| compound | symmetry | theory | magnetic moment [μB per atom] |
|---|---|---|---|
| Ba3Gd2Y2O9 | R3, rhombohedral | r²SCAN | 0.0 |
| BaHf(BO3)2 | R-3, rhombohedral | r²SCAN | 0.0 |
| germanium telluride (GeTe) | Pnma, orthorhombic | r2SCAN+D4 | 0.0 |
| Ba2CaLaSi2 | P-4m2, tetragonal | PBE | 0.0 |